According to PBEsol + Landauer transport, carbon interstitial at the Σ75 asymmetric grain boundary (3 -4 0)/(2 -11 10) in face-centered cubic rhodium, misorientation angle 52.2° (rank 2 among 141 sites, lowest MLIP energy first, solute density 0.92 nm⁻²) (remark: the same calculation in r2SCAN missed its lab check on pure metals' clean boundaries) has an increase in resistance-area product over the clean boundary of 0.019 fΩ m², an ASR (area-specific resistance) of 0.442 fΩ m², an average electron reflection coefficient, incident from the (3 -4 0) grain of 50.8 %, an average electron reflection coefficient, incident from the (2 -11 10) grain of 50.3 % and an areal Landauer conductance of 1.144 ×10¹⁵ S/m².
According to scalar-relativistic LDA, an isolated pair of neutral S and Ge atoms (lowest electronic state found, head-on collision, by centre-of-mass energy) (remark: not checked against measurements) has an internuclear separation at closest approach for E = 1000 eV of 0.501 Å and an internuclear separation at closest approach for E = 3000 eV of 0.3313 Å.
According to r2SCAN+rVV10, HfCl4 adsorbed on amorphous SiO2 bearing 4.1 fluorine atoms per square nanometer (1.45 nm² supercell) (remark: one patch of a glass that a learned potential made; the slab has a lower form) has an adsorption-induced change in cell dipole moment, positive with the positive end outward of -0.06 e Å, a ΔE_ZPE of adsorption of 0.01 eV and a ΔS_ads^harm at 250 °C, 1 bar of -163 J/(mol K).
At the r2SCAN level, an O atom (bonded to 2 In and 2 Ga; 3.88 Å from the defect) at an O vacancy holding two H (charge +2; as one H on metal and a hydroxyl; the missing O was bonded to 2 In, 1 Ga and 1 Zn; nearest metals Ga at 1.7 Å, Zn at 2.0 Å, In at 2.6 Å, In at 2.9 Å and Ga at 3.1 Å) in low-density non-crystalline InGaZnO4 (mass density 5.53 g/cm³) (remark: not checked against measurements; a learned potential made the glass; without the cell's charged background, about 0.2 eV higher per unit of positive charge; with the core hole its sign may differ) shows an O 1s binding energy shift without final-state effects, relative to the O average in the defect-free film of 0.19 eV and a ΔEB(O 1s, initial state) with respect to the same site in the defect-free cell of 0.12 eV.
At the harmonic transition-state theory on optB88-vdW//rev-vdW-DF2 level, CH3C(CH2)CH2_ads → TMM_ads + H_ads on the (10-11) face of Ru (tmm: trimethylenemethane) (remark: the same calculation in rev-vdW-DF2 missed its lab check on barriers) shows a log10(kf/s⁻¹) at 200 °C of 9.0, a log10(kf/s⁻¹) at 300 °C of 9.7, a log10(kf/s⁻¹) at 400 °C of 10.1 and a log10 of the reverse rate constant in s⁻¹ at 300 °C, per site at unit coverages of 5.8.
At the r2SCAN ΔSCF on r2SCAN+rVV10 geometries level, a C atom (in C3H9OSi; bonded to 3 H and Si; one of 3 alike) of reacted SiMe3(OMe) (split into C3H9OSi (on Si) and CH3 (on Si)) on clean Si(100)-p(2×2) with buckled dimers (areal coverage of 0.85 per square nanometer) (remark: its lab check passed, but had no case like this; other products may be lower) shows a binding energy Eb of the carbon 1s level with respect to the vacuum level of the surface without adsorbates (calibrated to one measured line) of 289.15 eV.
According to r2SCAN+rVV10, the P21/c monoclinic phase of HfO2 with Sr dopants at 6.25% of cation sites and charge-neutralizing O vacancies at 3.12% of sites (0% biaxial strain relative to the polar phase's (001) plane, lowest-energy orientation for this phase, one Hf30Sr2O62 SQS cell) (remark: not checked against measurements) has a minimum pseudocubic lattice parameter of 5.021 Å, an intermediate pseudocubic lattice constant of 5.258 Å and a max(apc, bpc, cpc) of 5.291 Å.
At the one-shot HSE06 on r2SCAN+rVV10 orbitals and geometries level, a slab model of the orthorhombic Pca21 ZrO2 (011) surface (free-standing, 8 cation layers) (spontaneous polarization along c, positive termination takes up 1 NH2⁻ and negative termination 1 H⁺, both per 38 Å²) (remark: not checked against measurements; sensitive to the arrangement of H; the k-mesh can miss a band edge) shows a bulk-based EA of the positively polarized surface of 2.11 eV and an electron affinity of the P− face measured from the bulk EC of 1.26 eV.
According to PBEsol ΔSCF on r2SCAN+rVV10 geometries, a Cl atom (bonded to Si; Cl-Si 2.12 Å) of intact adsorbed SiCl4 on bare monoclinic HfO2(-111) (coverage 0.76 per nm²) (remark: not checked against measurements; at best metastable, as a reacted form is lower) has a Cl 2p3/2 BE shift (reference: Cl attached to Si in SiCl4 vapor) of -2.88 eV.
According to r2SCAN+rVV10//rev-vdW-DF2, the reaction Mo(Cp)* → Mo* + (Cp)* on Mo(110) (remark: the same calculation in rev-vdW-DF2 missed its lab check) has an activation energy from the adsorbed reactant of 0.18 eV.
According to ωB97M-V/SMD//B3LYP-D4, aqueous-phase Si-N cleavage by HF + H3PO4 in SiF3-N(SiH3)2 (SiN cluster model) (extra explicit H2O: 3, etchant: 1 mol/L, preassociated, mechanism: associative) (remark: this method missed its lab check; the change with temperature is unreliable; ωB97M-V's Si-N barriers are far below those from measured etch rates) has a Gibbs free energy barrier at 80 °C (largest rise from the reactants or any preceding minimum, including off-path minima) of 47.2 kJ/mol, a log10(k_Eyring/s⁻¹) per bond at 80 °C with 1 mol/L pre-associated etchant of 5.9, a Gibbs free energy barrier at 160 °C (largest rise from the reactants or any preceding minimum, including off-path minima) of 59.2 kJ/mol and a log10(k_Eyring/s⁻¹) per bond at 160 °C with 1 mol/L pre-associated etchant of 5.8.
According to one-shot HSE06 on r2SCAN+rVV10 orbitals and geometries, a slab model of the orthorhombic Pca21 Hf0.5Zr0.5O2 (011) surface (free-standing, 8 cation layers) (c as the polar axis, Hf layers alternating with Zr layers, 37 Å² surface cell with 1 H⁺ bound to the negative side and 1 NH2⁻ to the positive side) (remark: not checked against measurements) has a surface energy γ (mean of both faces, relative to the crystal and free NH3 at 0 K) of 1.22 J/m^2, a formation energy relative to monoclinic P21/c bulk and gas-phase NH3 at 0 K of 421.7 meV per cation and a polymorph energy of the bulk from which the slab was cut, measured from the monoclinic (P21/c) bulk of 66.1 meV per cation.